Calculated properties

When hydrogen interstitial in low-density a-InGaZnO$_4$ with a density of 4.75 g cm⁻³ (sample #6 (168 atoms), Fermi level at the CBM, relative to ½H$_2$) is calculated with DD-PBE0 (remark: a learned potential made the glass; not checked against measurements), the formation energy of the energetically most favourable site, charge +1 is -0.39 eV and the E$_{form}$ at the most stable site (q = -1, hydride only for q = -1) is -0.53 eV.